HfBaN₂ (#129) by HSE06 hybrid DFT → E_f -1.40 eV per atom
Cu₂CaSi₂N (#69) by r2SCAN meta-GGA → length of lattice vector a 5.374 Å, unit-cell edge length b 5.382 Å, c 12.17 Å, mass density 4.477 g cm⁻³, mean distance to the closest neighbouring atom 2.079 Å, Ca–neighbour distance averaged over the 4 closest atoms 2.689 Å
CuNb₂CS₂ (#156), biaxially strained by -1% in the (11-20) plane by r2SCAN meta-GGA → average DOS within approximately ±0.2 eV of the Fermi level 0.242 states/eV per atom, elastic strain energy 3.035 meV/atom, average in-plane stress (σxx + σyy)/2 (tensile > 0) -3.318 GPa
In₄AsSb₃ (#25), biaxially strained by -1% in the (001) plane by r2SCAN meta-GGA → elastic strain energy 1.402 meV/atom, average in-plane stress (σxx + σyy)/2 (tensile > 0) -0.676 GPa